With HSE06, we obtain for copper at an interstitial site in alpha-quartz SiO2 (#154) (charge +2, spin 1/2, about C1 symmetry, nucleus: O with 2 Si at 1.65 to 1.67 Å and 1 Cu at 2.23 Å, 2.23 Å from the atom with the most spin) an isotropic ¹⁷O HFCC of -22.7 MHz, a ¹⁷O anisotropic HFCC A_aniso (A∥ = A_iso + 2A_aniso) of -7.34 MHz, a net unpaired spin inside the atomic Voronoi polyhedron of 0.036 electrons, an atomic s spin population ρs (PAW sphere) of 0.003 electrons and an integrated p spin density inside the atomic PAW sphere of 0.033 electrons.
With r2SCAN on HSE06 geometries, we obtain for a magnesium dopant on an aluminum site next to hydrogen at an interstitial site in alpha-Al2O3 (#167) (charge +2, spin 1, about C1 symmetry, nucleus: O with 4 Al at 1.87 to 2.02 Å, 2.48 Å from the atom with the most spin) (remark: in a test radical the isotropic part was over 25% off the all-electron value) an isotropic ¹⁷O HFCC of -12.7 MHz and a ¹⁷O anisotropic HFCC A_aniso (A∥ = A_iso + 2A_aniso) of -13.1 MHz.
With DD-PBE0 on HSE06 geometries, we obtain for hydrogen at an interstitial site next to hydrogen at an interstitial site in zircon-type HfSiO4 (charge -1, spin 1/2, about C2 symmetry, nucleus: O with 1 Si at 1.64 Å and 2 Hf at 2.12 to 2.31 Å, 1.98 Å from the atom with the most spin, mean of 2 alike) (remark: this charge is never the stable one) an isotropic ¹⁷O HFCC of -24.9 MHz, a ¹⁷O anisotropic HFCC A_aniso (A∥ = A_iso + 2A_aniso) of -8.61 MHz and a net unpaired spin inside the atomic Voronoi polyhedron of 0.046 electrons.
With DD-PBE0 on HSE06 geometries, we obtain for interstitial H next to interstitial O in HfZrO4 (Pc) (polar orthorhombic phase, Hf and Zr in alternate (001) planes, charge 0, spin 1/2, about C1 symmetry, nucleus: O with 1 H at 0.99 Å, 1 Hf at 2.14 Å and 2 Zr at 2.22 to 2.39 Å, part of the defect, 2.3 Å from the atom with the most spin) (remark: this charge is never the stable one) an isotropic ¹⁷O HFCC of -10.2 MHz, a ¹⁷O anisotropic HFCC A_aniso (A∥ = A_iso + 2A_aniso) of -3.08 MHz, a ¹⁷O NQCC of -4.50 MHz and a net unpaired spin inside the atomic Voronoi polyhedron of 0.015 electrons.
Calculations on a titanium-site vacancy in rutile TiO2 (charge 0, spin 1, about C1 symmetry, nucleus: O with 2 Ti at 1.79 to 1.81 Å, 2.45 Å from the atom with the most spin) with DD-PBE0 on HSE06 geometries (remark: the state is in doubt) yield an isotropic ¹⁷O HFCC of -2.91 MHz, a ¹⁷O anisotropic HFCC A_aniso (A∥ = A_iso + 2A_aniso) of -2.55 MHz, a ¹⁷O NQCC of -0.41 MHz and a net unpaired spin inside the atomic Voronoi polyhedron of 0.028 electrons.
Calculations on a gallium dopant on a zinc site next to a zinc-site vacancy in B4 ZnO (charge 0, spin 1/2, about C1 symmetry, nucleus: O with 4 Zn at 1.96 to 1.99 Å, 3.01 Å from the atom with the most spin, the higher in isotropic coupling's size of 2 such) with DD-PBE0 on HSE06 geometries yield an isotropic ¹⁷O HFCC of -4.02 MHz, a ¹⁷O anisotropic HFCC A_aniso (A∥ = A_iso + 2A_aniso) of -6.04 MHz, a ¹⁷O NQCC of -0.57 MHz and a net unpaired spin inside the atomic Voronoi polyhedron of 0.033 electrons.
Calculations on a tantalum dopant on a hafnium site in monoclinic HfO2 (charge -1, spin 1, about C1 symmetry, nucleus: O with 3 Hf at 2.12 to 2.21 Å and 1 Ta at 2.24 Å, 2.24 Å from the atom with the most spin) with r2SCAN on HSE06 geometries (remark: in a test radical the isotropic part was over 25% off the all-electron value) yield an isotropic ¹⁷O HFCC of -0.90 MHz and a ¹⁷O anisotropic HFCC A_aniso (A∥ = A_iso + 2A_aniso) of 0.99 MHz.
Calculations on a zirconium self-interstitial in m-ZrO2 (charge -1, spin 1/2, about C1 symmetry, nucleus: O with 5 Zr at 2.12 to 2.34 Å, 4.71 Å from the atom with the most spin) with DD-PBE0 on HSE06 geometries yield an isotropic ¹⁷O HFCC of -14.5 MHz, a ¹⁷O anisotropic HFCC A_aniso (A∥ = A_iso + 2A_aniso) of -1.24 MHz, a ¹⁷O NQCC of 1.44 MHz and a net unpaired spin inside the atomic Voronoi polyhedron of 0.006 electrons.
With r2SCAN on HSE06 geometries, we obtain for an aluminum dopant on a gallium site next to a nitrogen dopant on an oxygen site in ZnGaInO4 (#10) (Ga and Zn ordered in rows, charge +2, spin 1/2, on the O site with 2 Ga and 2 Zn at a mean 1.99 Å, about Cs symmetry, nucleus: O with 2 Ga at 1.87 to 2.17 Å and 2 Zn at 1.97 to 2.00 Å, 3.29 Å from the atom with the most spin, mean of 2 alike) (remark: in a test radical the isotropic part was over 25% off the all-electron value) an isotropic ¹⁷O HFCC of -3.65 MHz and a ¹⁷O anisotropic HFCC A_aniso (A∥ = A_iso + 2A_aniso) of -2.81 MHz.
With DD-PBE0 on HSE06 geometries, we obtain for an aluminum dopant on a silicon site next to a nitrogen-site vacancy in Si2N2O (#36) (charge -1, spin 1/2, about C1 symmetry, nucleus: O with 2 Si at 1.62 to 1.65 Å, 1.65 Å from the atom with the most spin) an isotropic ¹⁷O HFCC of -26.8 MHz, a ¹⁷O anisotropic HFCC A_aniso (A∥ = A_iso + 2A_aniso) of -5.96 MHz, a ¹⁷O NQCC of -5.17 MHz and a net unpaired spin inside the atomic Voronoi polyhedron of 0.035 electrons.
Calculations on a magnesium dopant on a gallium site next to an oxygen-site vacancy in beta-Ga2O3 (#12) (charge 0, spin 1/2, on the O site with 3 Ga at a mean 1.91 Å and the Ga site with 6 O at a mean 2.00 Å, about C1 symmetry, nucleus: O with 3 Ga at 1.84 to 1.95 Å, 1.84 Å from the atom with the most spin) with DD-PBE0 on HSE06 geometries (remark: this charge is never the stable one) yield an isotropic ¹⁷O HFCC of -48.6 MHz, a ¹⁷O anisotropic HFCC A_aniso (A∥ = A_iso + 2A_aniso) of -10.3 MHz, a ¹⁷O NQCC of 6.73 MHz and a net unpaired spin inside the atomic Voronoi polyhedron of 0.062 electrons.
Calculations on a phosphorus dopant on an oxygen site in rock-salt MgO (charge +2, spin 1/2, about C2 symmetry, nucleus: O with 6 Mg at 2.08 to 2.14 Å, 3.22 Å from the atom with the most spin, mean of 2 alike) with HSE06 (remark: this charge is never the stable one) yield an isotropic ¹⁷O HFCC of -6.00 MHz, a ¹⁷O anisotropic HFCC A_aniso (A∥ = A_iso + 2A_aniso) of -3.32 MHz, a ¹⁷O NQCC of 0.62 MHz, an electric field gradient asymmetry parameter of 0.33, a net unpaired spin inside the atomic Voronoi polyhedron of 0.019 electrons and an atomic s spin population ρs (PAW sphere) of 0.001 electrons.